Simulation summary

r²SCAN+rVV10 predicts that a free-standing (001) film of 6 cation layers cut from tetragonal (P42/nmc) Hf0.5Zr0.5O2 (indexed on a 3.6 × 3.6 × 5.2 Å cell, Hf and Zr in alternate planes, in-plane lattice relaxed, with areas as cut, bare) (remark: not checked against measurements) has an energy of the crystal that it was cut from relative to the bulk monoclinic (P21/c) phase of 94.5 meV per cation.
r²SCAN on r²SCAN+rVV10 geometries predicts that a substrate-free HfO$_2$ film with a thickness of 6 cation layers, cut parallel to the (001) plane of the polar Pca21 crystal (polar axis c, with 2 × (O added as a peroxide) on each face per 26 Å² cell, faces named by its polarization as cut) (remark: not checked against measurements) has an energy of the crystal that it was cut from relative to the bulk monoclinic (P21/c) phase of 61.7 meV per cation.
one-shot HSE06 on r²SCAN+rVV10 orbitals and geometries gives a free-standing (110) film of 6 cation layers cut from tetragonal (P42/nmc) ZrO2 (indexed on a 3.6 × 3.6 × 5.2 Å cell, with 1 H2O taken up on each face per 26 Å² cell) (remark: not checked against measurements) an energy of the crystal that it was cut from relative to the bulk monoclinic (P21/c) phase of 96.6 meV per cation.